Computed values

a Si dangling bond (backed by three Si) with Al in place of the Si near the interface of SiO2 on Si0.75Ge0.25(001) strained to Si, 0.8 Å into the Si0.75Ge0.25 from interface 2 / HISS (remark: one site in one model; shallow levels aren't counted) / sole stable charge state within the Si0.75Ge0.25 band gap 0.00 e
near-interface O vacancy complexed with 2 H atoms for HfO2/SiO2 on Si0.75Ge0.25(001) strained to Si, 0.9 Å into the amorphous SiO2 from interface 1, the upper (001) face of Si0.75Ge0.25 against SiO2 / HSE (remark: one site in one model; shallow levels aren't counted) / sole stable charge state within the Si0.75Ge0.25 band gap 0.00 e